{"formula": "clean Co(0001)", "case": "ordered monolayer of the alcohol C8H18O (R-OH → RO* + ½ H2, R = octyl), 5.44 molecules per nm², 2 per cell", "xc": "rev-vdW-DF2", "remark": "not checked against measurements; uncertain by about 0.2 μB", "spin moment of the ferromagnetic slab after coating minus that before [μB per molecule]": 0.0}